First-principles data

Calculations on self-trapped holes (a peroxide at charge +2) in amorphous In-Ga-Zn oxide (In:Ga:Zn = 1:3:6) (on atoms within a few Å of an O site at the top of the valence band, originally bonded to Ga at 1.86 Å, Zn at 1.92 Å, In at 2.11 Å) with HSE (remark: a learned potential made the glass; not checked against measurements, and a related check on crystals missed; one site in one model) yield a transition level ε(2+/0) measured down from the CBM of 2.15 eV and a transition level ε(2+/0) measured from the VBM of 0.50 eV.
Calculations on the gas-phase MoOF₄···Si(OH)(CH₃)(OSiH₃)₂ reactant complex leading to MoO(OSi(CH₃)(OSiH₃)₂)F₃ + HF (singlet; second reactant: a molecular model of a silanol beside a methyl; surface modeled: a low-k organosilicate) with ωB97X-D3(BJ) yield a length of the Mo–F bond that is cleaved in the reaction of 1.85 Å, a MBO(Mo–F) for the bond broken during the reaction of 0.90, a length of the H–O bond that is cleaved in the reaction of 0.96 Å, a MBO(H–O) for the bond broken during the reaction of 0.91, a d(Mo–O) for the bond formed by the reaction of 2.35 Å and a Mayer bond order for the molybdenum–oxygen bond established in the course of the reaction of 0.25.